Formula & Space group & System & Functional & Remark & Energy change of the overall reaction per etched atom [eV] \\
\hline
ZnF$_2$(s) & P42/mnm & etch reaction ZnF2(s) + 2 C2H6(g) → Zn(C2H5)2(g) + 2 HF(g) & rev-vdW-DF2//r2SCAN+rVV10 & only r2SCAN+rVV10 has a lab check's verdict & 4.07 \\
HfF$_4$(s) & C2/c & etch reaction HfF4(s) + 3 Hacac(g) → HfF(acac)3(g) + 3 HF(g) & r2SCAN+rVV10 & - & 2.41 \\
AlF$_3$(s) & R-3c & etch reaction AlF3(s) + HI(g) → AlF2I(g) + HF(g) & HSE06-D3(BJ)//r2SCAN+rVV10 & only r2SCAN+rVV10 has a lab check's verdict & 3.35 \\
ScF$_3$(100) at its fivefold site & - & reaction Sc* + 3 F* + 2 CO(g) → Sc vacancy + ScF3(CO)2(g) at a top Sc atom (originally bonded to 5 F), lateral cell area of 1.62 nm² & HSE06-D3(BJ)//r2SCAN+rVV10 & not checked against measurements; the vacancy's form may be peculiar to r2SCAN+rVV10 & 4.78 \\
a-HfO$_2$ surface, F surface density 6.7 nm⁻² & - & reaction Hf* + 4 F* + 4 Zn(C2H5)2(g) → Hf vacancy + Hf(C2H5)4(g) + 4 ZnF(C2H5)(g) at a top Hf atom (originally bonded to 5 F and 1 O), lateral cell area of 1.19 nm² & rev-vdW-DF2//r2SCAN+rVV10 & r2SCAN+rVV10 missed its lab check on which materials etch; one patch of a glass that a learned potential made; the surface is metastable, as it has a lower form & 8.23 \\
bulk NiCl2 & R-3m & etch reaction NiCl2(s) + 2 THF(g) → NiCl2(THF)2(g) & r2SCAN+rVV10 & - & 0.59 \\
bulk HfF4 & C2/c & etch reaction HfF4(s) + 2 HBr(g) → HfF2Br2(g) + 2 HF(g) & HSE06-D3(BJ)//r2SCAN+rVV10 & only r2SCAN+rVV10 has a lab check's verdict & 2.60 \\
(10-14) facet of MgCl$_2$ & - & reaction Mg* + 2 Cl* + 2 CH4(g) → Mg vacancy + Mg(CH3)2(g) + 2 HCl(g) at a top Mg atom (originally bonded to 5 Cl), lateral cell area of 1.56 nm² & ωB97M-V//r2SCAN+rVV10 & r2SCAN+rVV10 missed its lab check on which materials etch & 7.93 \\
bare (10-10) surface of wurtzite ZnO & - & reaction Zn* + 2 CH3SH(g) → Zn vacancy holding 2 H + Zn(SCH3)2(g) at a top Zn atom (originally bonded to 3 O), lateral cell area of 1.34 nm² & r2SCAN+rVV10 & this method missed its lab check on which materials etch & -0.20 \\
(10-14) facet of CoCl$_2$ & - & reaction Co* + 2 Cl* + HCOOH(g) → Co vacancy + CoCl(HCOO)(g) + HCl(g) at a top Co atom (originally bonded to 5 Cl), lateral cell area of 1.49 nm² & RPBE//r2SCAN+rVV10 & r2SCAN+rVV10 missed its lab check on which materials etch & 1.28 \\
(110) facet of MgF$_2$ & - & reaction Mg* + 2 F* + HCOOH(g) → Mg vacancy + MgF(HCOO)(g) + HF(g) at a top Mg atom (originally bonded to 5 F), lateral cell area of 1.58 nm² & r2SCAN+rVV10 & this method missed its lab check on which materials etch & 5.76 \\
β-ZrF4(100) & - & reaction Zr* + 4 F* + H2(g) → Zr vacancy + ZrHF3(g) + HF(g) at a top Zr atom (originally bonded to 6 F), 1.54 nm² cell & HSE06-D3(BJ)//r2SCAN+rVV10 & r2SCAN+rVV10 missed its lab check on which materials etch & 5.16 \\
InF$_3$(s) & R-3c & etch reaction InF3(s) + 3 Hhfac(g) → In(hfac)3(g) + 3 HF(g) & RPBE//r2SCAN+rVV10 & only r2SCAN+rVV10 has a lab check's verdict & 1.07 \\
(0001) surface of fluorinated α-Al$_2$O$_3$, 15.3 F atoms/nm² & - & reaction Al* + 3 F* + 2 HBr(g) → Al vacancy + AlFBr2(g) + 2 HF(g) at a top Al atom (originally bonded to 3 O and 3 F), lateral cell area of 1.37 nm² & ωB97M-V//r2SCAN+rVV10 & r2SCAN+rVV10 missed its lab check on which materials etch & 5.10 \\
GaF$_3$(01-12) with a single extra GaF$_3$ formula unit & - & reaction Ga* + 3 F* + 3 SiCl4(g) → GaCl3(g) + 3 SiFCl3(g) at the added Ga atom (originally bonded to 6 F), lateral cell area of 2.01 nm² & r2SCAN+rVV10 & this method missed its lab check on which materials etch & 0.23 \\
LaF$_3$(s) & P-3c1 & etch reaction LaF3(s) + en(g) → LaF3(en)(g) (en = ethylenediamine) & ωB97M-V//r2SCAN+rVV10 & only r2SCAN+rVV10 has a lab check's verdict & 3.10 \\
(10-10) facet of LaCl$_3$ & - & reaction La* + 3 Cl* + 2 Hacac(g) → La vacancy + LaCl(acac)2(g) + 2 HCl(g) at a top La atom (originally bonded to 8 Cl), lateral cell area of 1.96 nm² & r2SCAN+rVV10 & this method missed its lab check on which materials etch & 4.09 \\
fluorinated m-HfO$_2$(-111) with 18.3 F/nm² & - & reaction Hf* + 4 F* + 2 Hacac(g) → Hf vacancy + HfF2(acac)2(g) + 2 HF(g) at a top Hf atom (originally bonded to already come out onto the surface, 6.3 Å from its site, and has 6 F), rebuilt surface, 1.31 nm² simulation cell & r2SCAN+rVV10 & this method missed its lab check on which materials etch; the surface has many rebuilt forms, and lower ones may exist; the surface is metastable, as it has a lower form & 2.27 \\
CuCl$_2$(s) & C2/m & etch reaction CuCl2(s) + 2 Hacac(g) → Cu(acac)2(g) + 2 HCl(g) & RPBE//r2SCAN+rVV10 & only r2SCAN+rVV10 has a lab check's verdict & 0.73 \\
HfOF$_2$ (amorphous) & - & reaction Hf* + 4 F* + 4 HCl(g) → Hf vacancy + HfCl4(g) + 4 HF(g) at a top Hf atom (originally bonded to 6 F), lateral cell area of 1.39 nm² & ωB97M-V//r2SCAN+rVV10 & r2SCAN+rVV10 missed its lab check on which materials etch; one site of one small amorphous model & 3.81 \\
Ru(0001) with an adatom & - & reaction Ru* + 3 Hhfac(g) → Ru(hfac)3(g) + 1.5 H2(g) at the added Ru atom (originally bonded to 3 Ru), 1.57 nm² cell & rev-vdW-DF2//r2SCAN+rVV10 & not checked against measurements; its electronic state is in doubt & -1.01 \\
AlOF (amorphous) & - & reaction Al* + 3 F* + 2 HBr(g) → Al vacancy + AlFBr2(g) + 2 HF(g) at a top Al atom (originally bonded to 4 F and 2 O), rebuilt surface, 1.39 nm² simulation cell & ωB97M-V//r2SCAN+rVV10 & r2SCAN+rVV10 missed its lab check on which materials etch; one site of one small amorphous model & 5.83 \\
bare bixbyite In2O3(111) & - & reaction In* + 3 Hdmae(g) → In vacancy holding 3 H + In(dmae)3(g) (dmae = 2-dimethylaminoethoxide) at a top In atom (originally bonded to 5 O), 1.78 nm² cell & ωB97M-V//r2SCAN+rVV10 & r2SCAN+rVV10 missed its lab check on which materials etch; the last uptake includes an O atom's return to its site & -0.33 \\
pristine CaO(100) surface & - & reaction Ca* + 2 Hacac(g) → Ca vacancy holding 2 H + Ca(acac)2(g) at a top Ca atom (originally bonded to 5 O), lateral cell area of 1.37 nm² & HSE06-D3(BJ)//r2SCAN+rVV10 & r2SCAN+rVV10 missed its lab check on which materials etch & -0.32 \\